First-principles data

Compound, Space group, Functional, Volume [Å³/atom]
B10 Sc2 Ti3, "P6/mmm, #191", DFT-r2SCAN, 9.1
LiNbO3-type ZnTiO3, -, r2SCAN+U, 10.3
Se2 Si1 Y3, "Immm, #71", r2SCAN+rVV10, 24.3
C1 N1 Y3, "C2/m, #12", DFT-r2SCAN, 19.3
Cs1 Cu3 S2 Se1, "P42/mmc, #131", DFT-r2SCAN, 20.7
NbVO4, I41md, r2SCAN+U, 11.1
Na2ZnSnS4, I-42m, DFT-r2SCAN, 21.2
Zn4SeS3, R3m, DFT-HSE06, 20.7